First-principles data

At the rev-vdW-DF2 level, an ordered monolayer of the phosphonic acid C10H6F17O3P (R-PO(OH)2 → RPO3H* + H*, R = 1H,1H,2H,2H-perfluorodecyl, H* on a surface anion) on bare wurtzite ZnO(10-10) (coverage 2.39 molecules nm⁻², 2 per surface cell) (remark: this kind of calculation missed its lab check; such changes were mostly too negative) shows a change in work function on coating (the step in the vacuum level, with no band bending) of 0.19 eV.
According to rev-vdW-DF2, an ordered monolayer of the phosphonic acid C11H23O3P (R-PO(OH)2 → RPO3H* + ½ H2, R = undec-10-enyl) on Al(111) (clean surface) (coverage 4.84 molecules nm⁻², 1 per surface cell) (remark: this kind of calculation missed its lab check; such changes were mostly too negative; a thicker slab binds a little more weakly) has a change in work function on coating of -1.74 eV.
At the r2SCAN+rVV10 on rev-vdW-DF2 geometries level, an ordered monolayer of the carboxylic acid C7H6O2 (R-COOH → RCOO* + ½ H2, R = phenyl) on Cu(110) (clean surface) (coverage 3.19 molecules nm⁻², 2 per surface cell) (remark: this kind of calculation missed its lab check; such changes were mostly too negative; a thicker slab binds a little more weakly) shows a change in work function on coating of -0.53 eV.
At the rev-vdW-DF2 level, an ordered monolayer of the carboxylic acid C7HF5O2 (R-COOH → RCOO* + H*, R = pentafluorophenyl, H* on a surface anion) on bare rutile SnO2(110) (3.11 molecules per nm², 2 per cell) (remark: this kind of calculation missed its lab check; sensitive to the slab's thickness; such changes were mostly too negative) shows a change in work function on coating (the step in the vacuum level, with no band bending) of -0.64 eV.
At the r2SCAN+rVV10 on rev-vdW-DF2 geometries level, an ordered monolayer of the thiol C10H5F17S (R-SH → RS* + ½ H2, R = 1H,1H,2H,2H-perfluorodecyl) on Rh(111) (clean surface) (coverage 2.68 molecules nm⁻², 1 per surface cell) (remark: this kind of calculation missed its lab check; such changes were mostly too negative) shows a change in work function on coating of -0.18 eV.
At the rev-vdW-DF2 level, an ordered monolayer of the carboxylic acid C9H18O2 (R-COOH → RCOO* + ½ H2, R = octyl) on bare Pt(111) (5 molecules per nm², 1 per cell) (remark: this kind of calculation missed its lab check; such changes were mostly too negative) shows a change in work function on coating of -2.22 eV.
At the rev-vdW-DF2 level, an ordered monolayer of the phosphonic acid C10H6F17O3P (R-PO(OH)2 → RPO3* + H2, R = 1H,1H,2H,2H-perfluorodecyl) on pristine NiAl(110) (coverage 3.46 molecules nm⁻², 2 per surface cell) (remark: this kind of calculation missed its lab check; such changes were mostly too negative) shows a change in work function on coating of 0.18 eV.
At the optB88-vdW on rev-vdW-DF2 geometries level, an ordered monolayer of the alcohol C18H38O (R-OH → RO* + H*, R = octadecyl, H* on a surface anion) on bare tetragonal SrTiO3(001), TiO2-ended (coverage 3.3 molecules nm⁻², 1 per surface cell) (remark: this kind of calculation missed its lab check; such changes were mostly too negative) shows a change in work function on coating (the step in the vacuum level, with no band bending) of -0.66 eV.
At the r2SCAN+rVV10 on rev-vdW-DF2 geometries level, an ordered monolayer of the thiol C11H25NS (R-SH → RS* + ½ H2, R = 11-aminoundecyl) on pristine TiN(100) (coverage 3.74 molecules nm⁻², 1 per surface cell) (remark: this kind of calculation missed its lab check; such changes were mostly too negative) shows a change in work function on coating of 1.77 eV.
At the optB88-vdW on rev-vdW-DF2 geometries level, an ordered monolayer of the thiol C2H6S (R-SH → RS* + H*, R = ethyl, H* on a surface anion) on pristine GaN(10-10) (coverage 2.43 molecules nm⁻², 2 per surface cell) (remark: this kind of calculation missed its lab check; such changes were mostly too negative) shows a change in work function on coating (the step in the vacuum level, with no band bending) of -0.75 eV.
According to r2SCAN+rVV10 on rev-vdW-DF2 geometries, an ordered monolayer of the carboxylic acid C13H10O2 (R-COOH → RCOO* + H*, R = biphenyl-4-yl, H* on a surface anion) on unpassivated (110) face of rutile-structured TiO2 (coverage 5.23 molecules nm⁻², 2 per surface cell) (remark: this kind of calculation missed its lab check; sensitive to the slab's thickness; such changes were mostly too negative; not every molecule is bonded to the surface; protons moved, so the layer isn't quite the equation's product) has a change in work function on coating (the step in the vacuum level, with no band bending) of -2.55 eV.
At the rev-vdW-DF2 level, an ordered monolayer of the thiol C11H22S (R-SH → RS* + ½ H2, R = undec-10-enyl) on pristine RuAl(110) (coverage 5.32 molecules nm⁻², 2 per surface cell) (remark: this kind of calculation missed its lab check; r2SCAN+rVV10's magnetism here may be an artefact; such changes were mostly too negative) shows a change in work function on coating of -1.09 eV.
According to r2SCAN+rVV10 on rev-vdW-DF2 geometries, an ordered monolayer of the amine C6H7N (R-NH2 → RNH2*, R = phenyl) on clean β-Ga2O3(010) (coverage 2.91 molecules nm⁻², 2 per surface cell) (remark: this kind of calculation missed its lab check; such changes were mostly too negative) has a change in work function on coating (the step in the vacuum level, with no band bending) of -1.45 eV.